{"compound": "3C-SiC", "space_group": "F-43m", "system": "Pd dopant on a C site, 1×10²⁰ cm⁻³ of defects in the +2 charge state, neglecting phonon-carrier scattering", "method": "HSE06 (partly with r²SCAN force constants) + T-matrix and Boltzmann transport", "remark": "the same calculation in r2SCAN missed its lab check on dopants that give free carriers; from a small supercell, whose images affect the defect strongly", "mean phonon-defect scattering rate at 2 THz (mass perturbation only) [ns⁻¹]": 0.94, "mean phonon-defect scattering rate at 3 THz (mass perturbation only) [ns⁻¹]": 7.3, "mean phonon-defect scattering rate at 4 THz (mass perturbation only) [ns⁻¹]": 48, "mean phonon-defect scattering rate at 6 THz (mass perturbation only) [ns⁻¹]": 340, "mean phonon-defect scattering rate at 8 THz (mass perturbation only) [ns⁻¹]": 89, "mean phonon-defect scattering rate at 12 THz (mass perturbation only) [ns⁻¹]": 70}